Simulation summary

BaNi2Si (Pmmn) by HSE12 → density of states within about 0.2 eV of the Fermi level 0.263 states/eV per atom
InHgZrHf (I4/mmm, no. 139), 15 GPa by HSE06 → density of states within about 0.2 eV of the Fermi level 0.490 states/eV per atom